- Ti4CrPd3 (P4/mmm): r²SCAN near-Fermi-level density of states (DOS, window half-width ≈ 0.2 eV) 1.170 states/eV per atom, G_H 33.21 GPa, E_Hill 93.42 GPa, elastic constant C11 185.4 GPa, elastic constant C12 147.3 GPa, elastic constant C13 159.7 GPa
- beta-USi2 (P6/mmm), (11-20) surface, 8.0 Å film: PBEsol+SOC (remark: doubtful: differences from other cells or methods may come from unequal k-meshes, smearings or other settings) largest atomic spin magnetic moment 1.424 Bohr magnetons, highest atom-resolved orbital moment m_L in absolute value 2.150 Bohr magnetons
- BaMgTe₂O₇ (Ama2, no. 40): AM05 computed maximum bandgap in the neighbourhood of the Fermi energy 2.273 eV, computed HOMO-LUMO gap 2.273 eV
- (101̄0) AgCuNiSn surface (R3̄m, no. 166), 5.0 Å film: GGA-PBEsol surface formation energy 1.00 J/m^2
- phenacite-type germanium nitride, silver incorporated on the germanium sublattice (AgGe), 8.33% Ag: HSE computed HOMO-LUMO gap 1.338 eV, net magnetic moment of the simulation cell (spin only) 1 Bohr magnetons, largest atomic spin magnetic moment 0.614 Bohr magnetons
- MnZnF4 (P21/c), (010) surface, 4.8 Å film: PBEsol+DMFT (remark: not the ground state) largest long-lived d-shell local moment in the paramagnetic state 4.920 Bohr magnetons, max. instantaneous d moment 4.928 Bohr magnetons
- GaAl₆P₂As₅ (R3m, no. 160), neutral vacancy on the arsenic sublattice (VAs) (site 3 of 5), 42-atom cell: LDA (remark: doubtful) net magnetic moment of the simulation cell (spin only) 0.360 Bohr magnetons, largest atomic spin magnetic moment 0.022 Bohr magnetons
- RbBe4As3 (P4/mmm), neutral Rb vacancy, 32-atom cell, from the pure elements: GGA-PBEsol defect formation energy 1.84 eV